GW (G0W0 from LDA) run on Be₂C (Fm3̄m), +2.4% biaxial strain in (110), no Poisson relaxation finished: theoretical energy gap = 1.96 eV